Lu2Te3 (Fddd): calculated and measured properties

Density. Measurements give 7.8 g/cm³. Calculations give 7.31 g/cm³ with r²SCAN, 7.56 g/cm³ with HSEsol, 7.49 g/cm³ with r²SCAN+rVV10, 7.251 g/cm³ with HSE and 7.41 g/cm³ with r²SCAN+D4.